Calculated properties

transition-state theory on rev-vdW-DF2//r²SCAN+rVV10 gives the reaction [C5H7N2]* + Ru(tmm)(CO)3 → [C5H7N2]Ru(tmm)(CO)2* + CO (Ru(tmm)(CO)3 = tricarbonyl(trimethylenemethane)ruthenium) at a full inhibitor layer of 1,3-dimethylimidazol-2-ylidene (bound by IMe → C5H7N2* + ½ H2; 3.4 per nm²), less one molecule per cell, on pristine Cu(111) (in-plane cell area 1.48 nm², pressure of the gas 10 Pa) (remark: not checked against measurements; from a constrained structure, not a true saddle; the final products' energy is unknown; with estimated vibrations) a log10 of the net rate per site in s⁻¹, ignoring competing reactions (150 °C) of -35.9, a log10 of the net rate per site in s⁻¹, ignoring competing reactions (250 °C) of -29.3 and a log10 of the net rate per site in s⁻¹, ignoring competing reactions (350 °C) of -24.7.

transition-state theory on optB88-vdW//r²SCAN+rVV10 predicts that the reaction Ru(tmm)(CO)3 → Ru(tmm)(CO)2* + CO (Ru(tmm)(CO)3 = tricarbonyl(trimethylenemethane)ruthenium) on OH-terminated monoclinic HfO2(-111) (2.3 terminal and 2.3 bridging OH nm⁻²) (in-plane cell area 1.31 nm², pressure of the gas 10 Pa) (remark: r2SCAN+rVV10 missed its lab check on sticking probabilities) has a log10 of the net rate per site in s⁻¹, ignoring competing reactions (150 °C) of -7.6, a log10 of the net rate per site in s⁻¹, ignoring competing reactions (250 °C) of -6.3, a log10 of the net rate per site in s⁻¹, ignoring competing reactions (350 °C) of -5.4 and a log10 of the net rate per site in s⁻¹, ignoring competing reactions (450 °C) of -4.8.

optB88-vdW//r²SCAN+rVV10 gives the reaction [C8H20NSi]* + HfCl4 → Cl* + [C8H20NSi]HfCl3* at a full inhibitor layer of (tert-butyl)(dimethylamino)dimethylsilane (bound by SiMe2(tBu)(NMe2) → SiC8H20N* + ½ H2; 2.0 per nm²) on bare W(110) (1.48 nm² cell) (remark: not checked against measurements) a reaction energy (from the separated reactants to the adsorbed products) of 0.45 eV.

transition-state theory on optB88-vdW//r²SCAN+rVV10 gives the reaction [C4H11O3Si]* + HfCl4 → Cl* + [C4H11O3Si]HfCl3* at a full inhibitor layer of butyltrihydroxysilane (bound by Si(nBu)(OH)3 → SiC4H11O3* + ½ H2; 5.1 per nm²), less one molecule per cell, on pristine Ru(0001) (in-plane cell area 1.57 nm², pressure of the gas 10 Pa) (remark: not checked against measurements; a higher saddle may lie on the way; from a constrained structure, not a true saddle; the product can fall back, so it assumes a further step that takes 1 s; the reference layer relaxed to a lower form; the top may be a constrained point on the way into the layer; with estimated vibrations) a log10 of the net rate per site in s⁻¹, ignoring competing reactions (150 °C) of -3.7, a log10 of the net rate per site in s⁻¹, ignoring competing reactions (250 °C) of -3.3 and a log10 of the net rate per site in s⁻¹, ignoring competing reactions (350 °C) of -4.3.

transition-state theory on ωB97M-V//r²SCAN+rVV10 gives the reaction [C8H17O3P]H* + Hf(NMe2)4 → [C8H17O3P]Hf(NMe2)3* + HNMe2 (Hf(NMe2)4 = tetrakis(dimethylamido)hafnium) at a full inhibitor layer of octylphosphonic acid (bound by OctPO3H2 + OH* → PC8H18O3* + H2O; 4.1 per nm²) on amorphous SiO2 surface bearing 4.1 OH groups per nm² (in-plane cell area 1.45 nm², pressure of the gas 10 Pa) (remark: not checked against measurements; a product has no bond to the surface, and might desorb; one patch of a glass that a learned potential made; other bonds change too; the slab has a lower form; with estimated vibrations) a log10 of the net rate per site in s⁻¹, ignoring competing reactions (150 °C) of -13.4, a log10 of the net rate per site in s⁻¹, ignoring competing reactions (250 °C) of -11.9 and a log10 of the net rate per site in s⁻¹, ignoring competing reactions (350 °C) of -10.8.

rev-vdW-DF2//r²SCAN+rVV10 predicts that the reaction O-H* + MoO2(acac)2 → O-MoO2(acac)* + Hacac (MoO2(acac)2 = bis(acetylacetonato)dioxomolybdenum) on TiN(111) with θ(O) = 1 at the next N sites and θ(H) = 1/3 on top of the O (1.62 nm² supercell) (remark: r2SCAN+rVV10 missed its lab check on barriers; a structure isn't fully relaxed; includes a rearrangement of the surface; other bonds change too; the path was followed in a higher electronic state) has an activation barrier (from the adsorbed state) of 1.45 eV.

transition-state theory on optB88-vdW//r²SCAN+rVV10 predicts that H2 adsorbed on a full inhibitor layer of trimethylamine (bound by NMe3 → C3H8N* + ½ H2; 3.3 per nm²) on pristine Mo(110) (1.54 nm² supercell) (remark: r2SCAN+rVV10 missed its lab check on layers' densities and losses) has a Arrhenius activation energy of molecular desorption (250 °C) of 0.04 eV, a log10 of the rate constant of molecular desorption in s⁻¹ (150 °C) of 12.4, a log10 of the rate constant of molecular desorption in s⁻¹ (250 °C) of 12.5, a log10 of the rate constant of molecular desorption in s⁻¹ (350 °C) of 12.6 and a log10 of the rate constant of molecular desorption in s⁻¹ (450 °C) of 12.6.

transition-state theory on rev-vdW-DF2//r²SCAN+rVV10 gives the reaction Ge-H* + MoF6 → Ge-MoF5* + HF on Si0.5Ge0.5(100)-(2×1), with one H on each dimer atom (1.22 nm² cell, gas at 10 Pa) (remark: this method missed its lab check on sticking probabilities; a higher saddle may lie on the way; an electron probably moves on adsorption; one random arrangement of the alloy; the path was followed in a higher electronic state; with estimated vibrations) a log10 of the net rate per site in s⁻¹, ignoring competing reactions (150 °C) of -10.6, a log10 of the net rate per site in s⁻¹, ignoring competing reactions (250 °C) of -8.6, a log10 of the net rate per site in s⁻¹, ignoring competing reactions (350 °C) of -7.1 and a log10 of the net rate per site in s⁻¹, ignoring competing reactions (450 °C) of -6.1.